{"formula": "6-atom Ru cluster on TiN(111) capped by 1 ML O occupying the N sites of the following layer", "case": "lowest-energy structure found, unreacted with the surface", "xc": "r2SCAN+rVV10", "remark": "this method missed its lab check; an idealized termination", "island binding energy per atom with respect to well-separated adatoms (> 0 if bound) [eV]": 1.20, "detachment energy of one atom to an isolated adatom [eV]": 2.51, "ΔE per atom relative to bulk metal [eV]": 2.58, "per-atom atomisation energy of the adsorbed cluster into gas-phase atoms, leaving the clean slab [eV]": 4.09, "dissociation energy into adsorbed 3-atom and 3-atom clusters [eV]": 4.97}
{"formula": "cluster of 3 rhodium atoms on the (101) face of α-cristobalite SiO2 bearing 4.9 silicon-hydrogen bonds per square nanometer", "case": "putative global minimum, including any reaction with the surface", "xc": "rev-vdW-DF2", "remark": "the same calculation in r2SCAN+rVV10 missed its lab check; it reacts with the surface, and a lower structure may well be missing", "island binding energy per atom with respect to well-separated adatoms (> 0 if bound) [eV]": 1.16, "ΔE per atom relative to bulk metal [eV]": 2.18, "per-atom atomisation energy of the adsorbed cluster into gas-phase atoms, leaving the clean slab [eV]": 3.94}
{"formula": "a 4-atom Ti cluster on Si(111), with one CH3 on each top Si atom", "case": "lowest form found, unreacted with the surface", "xc": "rev-vdW-DF2", "remark": "the same calculation in r2SCAN+rVV10 missed its lab check; an atom lies within the surface; includes the cost of raising sunken adatoms to the surface; a much lower form may have been missed; rests on an intact structure that is metastable against reacting with the surface", "island binding energy per atom with respect to well-separated adatoms (> 0 if bound) [eV]": 0.21, "detachment energy of one atom to an isolated adatom [eV]": 1.50}